vdW-DF2 predicts that SOCl2 adsorbed on TiN(111), with a full layer of NH in the places of the next N (coverage 1.08 per nm², intact) (remark: not checked against measurements; an idealized termination; at best metastable, as a reacted form is lower in r2SCAN+rVV10; a bond of the surface opens) has an E_ads (negative for stable adsorption) of -2.32 eV. PBEsol ΔSCF on r2SCAN+rVV10 geometries predicts that a C atom (bonded to 2 H, C and Al; one of 2 alike) of intact adsorbed AlEt3 on amorphous Al2O3 with 7.2 F per nm² (coverage 0.90 per nm²) (remark: its lab check passed, but had no case like this; one small patch, and a learned potential made the glass; the surface is metastable, as it has a lower form; partly dissociated, with a bond stretched by over 18%; a bond of the surface opens) has a C 1s core-electron binding energy (CEBE) from the adsorbate-free substrate's vacuum level on a scale anchored to one measured line of 289.72 eV. harmonic transition-state theory on r2SCAN+rVV10//rev-vdW-DF2 gives the reaction AlCl3* → AlCl2* + Cl* on Al/Ni-terminated NiAl(110) precovered with 7.5 Cl per nm² (0.94 nm² cell) (remark: the same calculation in rev-vdW-DF2 missed its lab check on clean surfaces' barriers; the barrier may be too high, as the path starts above the reactants' lowest state; the saddle has no imaginary mode on a rigid slab; any barrier to entering the layer is left out; may be too fast, as any rise to the separated fragments isn't counted) a log10(sr) at 300 °C, with sr the reactive sticking coefficient without blocking by the layer of -7.1. r²SCAN gives an O atom (bonded to 3 Ga at 1.82 to 1.92 Å) (the lower in coupling of 2 such) in amorphous-phase Ga2O3 (no defects, quench #2) (remark: such values missed their lab check; a learned potential made the glass) a ¹⁷O quadrupolar coupling constant C_Q of 4.95 MHz and a quadrupole asymmetry parameter η of 0.70. ωB97X-D3(BJ) gives gaseous VBr4⁺ (singlet, cation of: vanadium tetrabromide) a zero-point energy EZP of 0.136 eV, a smallest harmonic wavenumber of 90 cm⁻¹ and a highest ν_harm of 465 cm⁻¹. HSE06 ΔSCF on r2SCAN+rVV10 geometries gives a C atom (in C2H5O; bonded to 3 H and C) of reacted MeCHO (turned into C2H5O (with H from the slab, on Si)) on Si(100)-(2×1), with one H on each dimer atom (coverage 0.85 per nm²) (remark: not checked against measurements; other products may be lower) a core-level C 1s binding-energy shift (relative to C bonded to 3 H and C in gaseous MeCHO) of -1.85 eV. LAK on r2SCAN geometries gives an In atom (bonded to 4 O and 1 H; to 5 O without the defect; 1.93 Å from the defect) at an O vacancy holding one H (charge +1; as H on metal; the missing O was bonded to 4 In; nearest metals In at 1.9 Å, In at 2.2 Å, In at 2.5 Å, Zn at 2.9 Å and In at 2.9 Å) in amorphous In-Zn-O with In:Zn = 1:2 (remark: such values missed their lab check, which had only other elements; a learned potential made the glass) a C_Q(¹¹⁵In) of 276 MHz. r2SCAN+rVV10//rev-vdW-DF2 gives Nb(CH3NCH2) adsorbed on the Si-terminated NbSi2(10-12) surface (remark: the same calculation in rev-vdW-DF2 missed its lab check) a ΔE_form (ref. Nb(s), CH4(g), NH3(g), H2(g)) of 1.38 eV. ωB97M-V/SMD//B3LYP-D4 with 12 explicit outer waters gives the aqueous equilibrium [Ru(H2O)6]³⁺ + C3H6NO2⁻ ⇌ [Ru(C3H6NO2)(H2O)4]²⁺ + 2 H2O (ligand, in any protonation state: L-alaninate) (remark: this method missed its lab check; the method's mean absolute error on like measurements is 1.8 log units) a log10 of the complex formation constant at 25 °C of 15.9 and a standard free energy of reaction (ΔG°_r, 25 °C) of -90.8 kJ/mol. r2SCAN+rVV10 gives the reaction Ta-O + H2O → Ta-OH + H-O of one molecule with one Ta-O bond in vitreous Ta2O5 (single representative site, initially r(Ta–O) = 2.07 Å, 6 O on the attacked Ta, 3 Ta on the leaving O, angles to the bond 106°/106°, transition state) (remark: a learned potential made the glass; other bonds change too; the attacked bond doesn't fully break) a magnitude of the imaginary frequency with all other glass atoms fixed of 297 cm⁻¹, a separation between the Ta under attack and the departing O of 2.24 angstrom, a separation between the Ta under attack and the incoming molecule's O of 2.45 angstrom, an O–H distance (O from the molecule, H the transferred atom) of 1.32 angstrom and an interatomic distance between the departing O and the migrating H of 1.12 angstrom. PBEsol + transition-state theory with r2SCAN vibrations gives rhodium silicide [Pnma] (0.2 at.% Si-rich) (remark: the same calculation in r2SCAN missed its lab check on diffusion in compounds; a lower path may exist) a -d ln D/d(1/kBT) at 300 °C, D being the net-transport (not tracer) diffusivity of Rh along a of 3.31 eV, a log₁₀(Da / cm² s⁻¹) for net Rh transport at 100 °C (non-tracer) of -46.8, a log₁₀(Da / cm² s⁻¹) for net Rh transport at 300 °C (non-tracer) of -31.8 and a log₁₀(Da / cm² s⁻¹) for net Rh transport at 400 °C (non-tracer) of -27.4. DD-RSH-CAM predicts that a P_In center in In3AlAs4 (indium aluminum arsenide) [P-43m] (alloy with an ordered atomic arrangement) has a highest stable charge q of 2 e and a lowest thermodynamically stable charge state of 0.00 e. HSE06 on r2SCAN geometries predicts that an In atom (with a share of the trapped electrons; neighbours O at 2.18, 2.18, 2.27 and 2.27 Å; H at 2.28 Å; nearest metal Zn at 2.86 Å; 1.87 Å from the defect) at an O vacancy holding one H (charge -1; as H on metal; the missing O was bonded to 1 In, 1 Ga and 1 Zn; nearest metals In at 1.9 Å, Ga at 2.1 Å, Zn at 2.1 Å, Ga at 2.8 Å and Ga at 3.2 Å) in amorphous-phase InGaZnO4 (remark: such values missed their lab check, which had only other elements; a learned potential made the glass; it may ionize in a larger cell; metals trap two of the electrons, and in HSE06 such forms are almost never as stable as charge +1) has a C_Q(¹¹⁵In) of 244 MHz and a quadrupole asymmetry parameter η of 0.32. transition-state theory on HSE06-D3(BJ)//r2SCAN+rVV10 predicts that the reaction O-H* + (O)2SiHCl* → (O)3SiH* + HCl (later ligand exchange; following O-H* + SiHCl3 → O-SiHCl2* + HCl and then O-H* + O-SiHCl2* → (O)2SiHCl* + HCl; the grafted Si is bonded to two O of the surface) on a-SiO2 with 4.1 OH/nm² (surface cell area 1.45 nm²) (remark: r2SCAN+rVV10 missed its lab check on barriers; may be largely strain; one patch of a glass that a learned potential made) has a log10[k(100 °C)/s⁻¹] of -16.0, a log10[k(200 °C)/s⁻¹] of -10.0, a log10[k(300 °C)/s⁻¹] of -6.1 and a log10[k(400 °C)/s⁻¹] of -3.3. HSE06-D3//r2SCAN+rVV10 predicts that CH4 on the monoclinic HfO2(-111) facet, hydroxylated with 2.3 terminal and 2.3 bridging OH per nm² and carrying 2.3 H2O per nm² (0.76 intact molecules per nm²) (remark: not checked against measurements) has an E_ads (negative for stable adsorption) of -0.25 eV. DD-PBE0 on HSE06 geometries gives interstitial O in HfZrO4 [Pc] (polar orthorhombic phase, Hf and Zr in alternate (001) planes, charge -1, spin 1/2, about C1 symmetry, nucleus: Hf with 7 O at 2.06 to 2.22 Å, 2.07 Å from the atom with the most spin) (remark: this charge is never the stable one) a Voronoi spin population of the atom of -0.008 electrons.